* (110)-oriented tungsten with 10.6 × 10¹⁴ oxygen atoms/cm² added to its bare surface, recoil ejection of W from the surface, surface-normal outward recoil, Er = 17.97 eV, W with 10 W-W / 3 W-O bonds to the surface, 1.16 Å below the topmost atom, lateral cell 0.85 nm², 0 K, one trajectory: r2SCAN molecular dynamics potential energy change at 107.4 fs 12.21 eV, potential energy change at 132.34 fs 13.35 eV, potential energy change at 164.15 fs 13.75 eV, potential energy change at 198.2 fs 14.54 eV, potential energy change at 233.77 fs 14.03 eV
* initially bare Mo(110), then modified (added H: 1.2 per nm²), recoil ejection of H from the surface, kick along the outward normal to the H atom, which has 3 H-Mo bonds to the surface and is outermost, 0.84 nm² cell at 0 K, one trajectory after a recoil of 3.258 eV: r2SCAN molecular dynamics potential energy change at 2.21 fs 0.50 eV, potential energy change at 4.76 fs 1.47 eV, potential energy change at 7.48 fs 2.25 eV, potential energy change at 12.16 fs 2.80 eV, potential energy change at 18.98 fs 3.02 eV
* Si(110), with one H on each top Si atom, then modified (added HCl: 3.2 per nm²), recoil ejection of Cl from the surface, kick along the outward normal to the Cl atom, which has 1 Cl-Si bond to the surface and is outermost, 1.25 nm² cell at 0 K, one trajectory after a recoil of 5.304 eV: r2SCAN molecular dynamics potential energy change at 9.88 fs 0.70 eV, potential energy change at 21.43 fs 1.73 eV, potential energy change at 34.54 fs 2.55 eV, potential energy change at 52.14 fs 3.34 eV, potential energy change at 159.94 fs 4.80 eV, potential energy change at 222.37 fs 3.99 eV
* silanol-bearing (4.9 single SiOH per nm²) α-cristobalite SiO₂(101) given 2.5 HF per nm², one impact of a neutral 50 eV Ar atom, vertical incidence, aimed 0.1 Å from the highest Si, line passing 0.65 Å from an F at z = +0.4 Å and 0.10 Å from an Si at z = −1.1 Å (z up from the top), slab 0 K, depth below the host's top atom, negative above: r2SCAN molecular dynamics (remark: the total energy wasn't well conserved; one trajectory, not a mean) potential energy change at 0.8 fs -0.01 eV, potential energy change at 5 fs 0.13 eV, potential energy change at 9.2 fs 1.80 eV, potential energy change at 13.4 fs 10.41 eV, potential energy change at 16.1 fs 14.98 eV, potential energy change at 19.2 fs 10.89 eV